[r2SCAN] wakefieldite-(Nd) (NdVO4) (remark: without LO-TO splitting): highest Γ-point phonon frequency = 898 cm^-1; vs measured: highest zone-centre phonon 871 cm⁻¹ (zircon, single crystal, 298 K, A1g, highest Raman-active mode)
[r²SCAN-L] monoclinic TiS3 [P21/m, #11] (remark: without LO-TO splitting): highest Γ-point phonon frequency = 556 cm^-1; vs measured: highest zone-centre phonon 559 cm⁻¹ (298 K, Ag mode, Raman)